According to r2SCAN, tetragonal Au2LaSn2 (I4/mmm) has a CIELAB lightness of 80, a CIE a* of 1, a b* (CIELAB color) of 0.00 and a chroma C* of 1.